Simulation summary

Measurements on Pb0.8Sn0.2Te (alloy, Fm-3m) find a band gap of 0.21 eV (300 K, p-type, electrolyte contact, near-surface region, capacitance-voltage extrapolation). Within HSE06@PBE, neutral Sn on the Pb site (site 1 of 2) in Pb4SnTe5 (C2/m, #12) (supercell size: 30 atoms) is found to have a calculated largest energy gap near the Fermi level of 0.674 eV and a calculated ε(lowest unoccupied) − ε(highest occupied) of 0.674 eV.

Within DFT (PBE), the (11-20) surface of ScTe2Sb3Se (R3m) (4.2 Å film) is found to have a work function φ of 4.5 eV.